DFT results

the gas-phase reaction CoCp2 → Co + [CH]1[CH][CH][CH]([CH]2[CH][CH][CH][CH]2)[CH]1 by transition-state theory on ωB97M-V//PBE0-D3(BJ) with Lindemann falloff (remark: this method missed its lab check on main-group rates; the saddle lies below the separated products; unsure, as CCSD(T) disagrees; spin-contaminated; a ground state's spin is unsure; a bond opens before this saddle, over an unknown barrier; the products need a change of spin) → log10 of an upper bound on the rate constant in s⁻¹ (300 °C, in 100 Pa of N2) -17.0
gas-phase reaction CHF3 → CHF2 + F by a collision-limit estimate on r2SCAN-D4//PBE0-D3(BJ) with Lindemann falloff (remark: not checked against measurements) → log10 of an upper bound on the rate constant in s⁻¹ (300 °C, in 100 Pa of N2) -31.7
gas-phase reaction BH3 → BH2 + H by a collision-limit estimate on r2SCAN-D4//PBE0-D3(BJ) with Lindemann falloff (remark: not checked against measurements) → log10 of an upper bound on the rate constant in s⁻¹ (300 °C, in 100 Pa of N2) -26.8
gas-phase reaction Al(dmap)(CH3)2 → Al(CH3NCH2CH(CH3)O)(CH3)2 + CH3, dmap: 1-dimethylamino-2-propoxide by a collision-limit estimate on CCSD(T)//PBE0-D3(BJ) with Lindemann falloff (remark: not checked against measurements) → log10 of an upper bound on the rate constant in s⁻¹ (300 °C, in 100 Pa of N2) -10.4
gas-phase reaction Pt(CH3)2(CO)2 → Pt(CH3)2(CO) + CO by a collision-limit estimate on PBE0-D3(BJ) with Lindemann falloff (remark: not checked against measurements) → log10 of an upper bound on the rate constant in s⁻¹ (300 °C, in 100 Pa of N2) 3.3
gas-phase reaction CH3N(CH3)CH2CH2NCH2 → CH3N(CH2)CH3 + CH2NCH2 by a collision-limit estimate on r2SCAN-D4//PBE0-D3(BJ) with Lindemann falloff (remark: not checked against measurements) → log10 of an upper bound on the rate constant in s⁻¹ (300 °C, in 100 Pa of N2) -2.1
the gas-phase reaction Al(C2H5)2F → Al(C2H5)F + C2H5 by a collision-limit estimate on CCSD(T)//PBE0-D3(BJ) with Lindemann falloff (remark: not checked against measurements) → log10 of an upper bound on the rate constant in s⁻¹ (300 °C, in 100 Pa of N2) -9.6
gas-phase reaction SiH(CH3)3 → SiH(CH3)2 + CH3 by a collision-limit estimate on ωB97M-V//PBE0-D3(BJ) with Lindemann falloff (remark: not checked against measurements) → log10 of an upper bound on the rate constant in s⁻¹ (300 °C, in 100 Pa of N2) -16.6
the gas-phase reaction CH2F2 → CH2F + F by a collision-limit estimate on ωB97M-V//PBE0-D3(BJ) with Lindemann falloff (remark: not checked against measurements) → log10 of an upper bound on the rate constant in s⁻¹ (300 °C, in 100 Pa of N2) -30.9
gas-phase reaction WOCl3 → WOCl2 + Cl by a collision-limit estimate on r2SCAN-D4//PBE0-D3(BJ) with Lindemann falloff (remark: not checked against measurements; a ground state's spin is unsure) → log10 of an upper bound on the rate constant in s⁻¹ (300 °C, in 100 Pa of N2) -18.2
the gas-phase reaction RuO3 → RuO2 + O by a collision-limit estimate on PBE0-D3(BJ) with Lindemann falloff (remark: not checked against measurements; the products need a change of spin) → log10 of an upper bound on the rate constant in s⁻¹ (300 °C, in 100 Pa of N2) -23.7
gas-phase reaction CH3CHNCH3 → CH3CHN + CH3 by a collision-limit estimate on CCSD(T)//PBE0-D3(BJ) with Lindemann falloff (remark: not checked against measurements) → log10 of an upper bound on the rate constant in s⁻¹ (300 °C, in 100 Pa of N2) -9.2